Simulation summary

| Crystal | Symmetry | System | measured | Method | Result |
|---|---|---|---|---|---|
| Ti4MoGa | P4/mcc | - | - | r2SCAN meta-GGA | density 5.843 g/cm³; mean distance to the nearest neighbour 2.651 Å; lattice constant a 6.313 Å; lattice constant c 5.093 Å; mean distance from the Ti site to its 15 nearest neighbours 3.071 Å |
| YPd4Cu2Al | R-3m | - | - | r2SCAN meta-GGA | density 9.021 g/cm³; mean distance to the nearest neighbour 2.571 Å; lattice constant a 4.368 Å; lattice constant c 22.35 Å; mean distance from the Al site to its 8 nearest neighbours 2.590 Å |
| Ba2PbS3 | P-3m1 | ordered, space group P3m1, 17% unlike pairs | - | HSE06 hybrid DFT | density 5.220 g/cm³; mean distance to the nearest neighbour 3.119 Å; lattice constant a 4.434 Å; lattice constant c 21.60 Å |
| S | R-3m | - | S (rhombic α, Fddd): density 2.07 g/cm³ (293 K) | r²SCAN+D3(BJ) | density 2.471 g/cm³; mean distance to the nearest neighbour 1.879 Å; lattice constant c 14.77 Å; mean distance from the S site to its first shell of neighbours 1.879 Å |
| Zr3CdC | Cmcm | - | - | r2SCAN meta-GGA | density 6.949 g/cm³; mean distance to the nearest neighbour 2.450 Å; lattice constant a 3.392 Å; lattice constant b 12.10 Å; lattice constant c 9.272 Å; mean distance from the Cd site to its 8 nearest neighbours 3.043 Å |
| SrAuCu4 | P-6m2 | - | - | r2SCAN meta-GGA | density 8.786 g/cm³; mean distance to the nearest neighbour 2.628 Å; lattice constant a 5.368 Å; lattice constant c 4.080 Å; mean distance from the Au site to its 6 nearest neighbours 2.610 Å |
| Lu2TaN3O | Immm | - | - | r2SCAN meta-GGA | density 10.62 g/cm³; mean distance to the nearest neighbour 2.035 Å; lattice constant a 3.853 Å; lattice constant b 3.965 Å; lattice constant c 12.05 Å; mean distance from the Lu site to its first shell of neighbours 2.122 Å |
| SrPtCuZn | R3m | - | - | r2SCAN meta-GGA | density 7.971 g/cm³; mean distance to the nearest neighbour 2.640 Å; lattice constant a 4.338 Å; lattice constant c 15.79 Å; mean distance from the Pt site to its 6 nearest neighbours 2.574 Å |
| Li8Cu | I4/mmm | +2% biaxial strain in the (100) plane | - | r2SCAN meta-GGA | density 1.213 g/cm³; mean distance to the nearest neighbour 2.751 Å |
| Ag2InAlSSe3 | P1 | - | - | HSE06 hybrid DFT | density 5.095 g/cm³; mean distance to the nearest neighbour 2.419 Å; lattice constant a 5.988 Å; lattice constant b 6.051 Å; lattice constant c 7.028 Å; mean distance from the Ag site to its 4 nearest neighbours 2.652 Å |
| Ru2AgCu5 | P3m1 | - | - | r2SCAN meta-GGA | density 10.06 g/cm³; mean distance to the nearest neighbour 2.567 Å; lattice constant a 2.631 Å; lattice constant c 17.29 Å; mean distance from the Ag site to its 12 nearest neighbours 2.731 Å |
| La4RuNi3 | Pmm2 | - | - | DFT (PBEsol) | density 7.956 g/cm³; mean distance to the nearest neighbour 2.792 Å; lattice constant a 3.855 Å; lattice constant b 4.183 Å; lattice constant c 10.78 Å; mean distance from the Ni site to its 9 nearest neighbours 2.898 Å |
| LiKPb2Cl6 | R3 | - | - | DFT (PBEsol) | density 3.901 g/cm³; mean distance to the nearest neighbour 2.719 Å; lattice constant a 7.219 Å; lattice constant c 19.04 Å; mean distance from the K site to its 6 nearest neighbours 3.075 Å |
| alpha-CdIn2Se4 | - | - | density 5.54 g/cm³ (direct experimental density, not x-ray), a = 5.823 Å (298 K, a = c) | DFT (PBEsol) | density 5.520 g/cm³; mean distance to the nearest neighbour 2.613 Å; lattice constant a 5.782 Å; lattice constant c 5.920 Å; mean distance from the Cd site to its 4 nearest neighbours 2.640 Å |
| C9H14I6N2O4 | P21 | - | - | rVV10 | density 3.196 g/cm³; mean distance to the nearest neighbour 1.337 Å; lattice constant a 6.576 Å; lattice constant b 18.44 Å; lattice constant c 8.600 Å; β of the conventional cell 103.6 ° |
| Pd2S3 | R-3 | - | - | r2SCAN meta-GGA | density 5.536 g/cm³; mean distance to the nearest neighbour 2.426 Å; lattice constant a 6.137 Å; mean distance from the S site to its 4 nearest neighbours 2.446 Å |